Compound  Case  Functional  Remark  Result
isolated slab with 8 metal-atom layers built from bulk P21/c HfO2 in the (011) orientation  at +1.5% biaxial strain, bare  r2SCAN+rVV10  not checked against measurements  ECoN in cation layer 1 from the surface (mean of both sides) 5.2; ECoN in cation layer 2 from the surface (mean of both sides) 6.4; ECoN in cation layer 3 from the surface (mean of both sides) 6.7; ECoN in cation layer 4 from the surface (mean of both sides) 6.7
slab model of the orthorhombic Pca21 Hf0.5Zr0.5O2 (001) surface (free-standing, 8 cation layers)  polar axis c, Hf and Zr in alternate planes, with 2 H2O taken up on each face per 26 Å² cell, faces named by its polarization as cut  r2SCAN+rVV10  not checked against measurements; the film left that phase as it relaxed, and what it became depends on the search  effective CN in cation plane 1, counted from the surface toward which the polarization points 6.7; effective CN in cation plane 2, counted from the surface toward which the polarization points 6.7; effective CN in cation plane 3, counted from the surface toward which the polarization points 6.7; effective CN in cation plane 4, counted from the surface toward which the polarization points 6.7; effective CN in cation plane 5, counted from the surface toward which the polarization points 6.7; effective CN in cation plane 6, counted from the surface toward which the polarization points 6.7
a free-standing (100) film of 2 cation layers cut from non-polar orthorhombic (Pbcn) ZrO2  indexed on a 5.0 × 5.6 × 5.2 Å cell, bare  r2SCAN+rVV10  not checked against measurements; the Pbcn crystal isn't quite a minimum; the film left that phase as it relaxed, and what it became depends on the search  ECoN in cation layer 1 from the surface (mean of both sides) 4.9